low-density amorphous structure of InGaZnO₄ at 4.75 grams per cubic centimetre, In atom (bonded to 5 O; 2.36 Å from the defect) at an O vacancy holding one H (charge +1; as H on metal; the missing O was bonded to 2 In and 1 Ga; nearest metals Ga at 1.8 Å, In at 2.3 Å, In at 2.4 Å, Ga at 3.3 Å and Zn at 3.4 Å) by LAK on r²SCAN geometries (remark: such values missed their lab check, which had only other elements; a learned potential made the glass) => ¹¹⁵In C_Q -209 MHz